revPBE gives a (110)-oriented surface of MoGeSi in I4mm (11.6 Å thick film) (remark: doubtful: it includes the strain energy of another functional's geometry) a surface formation energy of 1.79 J/m^2.
PBEsol gives the (110) surface of MnFePtNi in P4mm (9.5 Å film) a surface formation energy of 2.31 J/m^2.
PBEsol predicts that a (11-20)-oriented surface of LiPt in P-6m2 (8.3 Å thick film) (remark: doubtful: it includes the strain energy of another functional's geometry) has a surface formation energy of 1.77 J/m^2.
PBE predicts that the (100) surface of Au2SnTe3 in Imm2 (4.6 Å film) (remark: doubtful: it includes the strain energy of another functional's geometry) has a surface formation energy of 0.16 J/m^2.
PET-OMAD-S (machine-learned potential) gives a (111)-oriented surface of Al in Fm-3m (9.2 Å thick film) a surface formation energy of 0.95 J/m^2. Experiment gives Al (fcc, Fm-3m) a mean surface energy of 1.14 J/m².
SevenNet-0 (machine-learned potential) predicts that a (11-20)-oriented surface of InAlAsSb in R3m (8.6 Å thick film) has a surface formation energy of 0.32 J/m^2.
PET-OMat-S (machine-learned potential) predicts that a (11-20)-oriented surface of ordered In0.5Ga0.5P in P3m1 (6.0 Å thick film) has a surface formation energy of 0.57 J/m^2.
PET-OMat-S (machine-learned potential) gives a (110)-oriented surface of zinc-blende GaN in F-43m (11.3 Å thick film) a surface formation energy of 1.74 J/m^2.
PET-OMat-S (machine-learned potential) predicts that the (001) surface of Ba2TiO4 in I4/mmm (20.2 Å film) has a surface formation energy of 0.31 J/m^2.
PET-MAD-S 1.6 (machine-learned potential) predicts that a (100)-oriented surface of Ga2AlAs3 in I-4m2 (8.1 Å thick film) has a surface formation energy of 0.73 J/m^2.
LAK predicts that the (010) surface of Ga2AlAs2Sb in Imm2 (6.2 Å film) (remark: doubtful: it includes the strain energy of another functional's geometry) has a surface formation energy of 0.69 J/m^2.
WC gives a (110)-oriented surface of MnZn in Pm-3m (17.0 Å thick film) (remark: not the ground state; doubtful: it includes the strain energy of another functional's geometry) a surface formation energy of 1.84 J/m^2.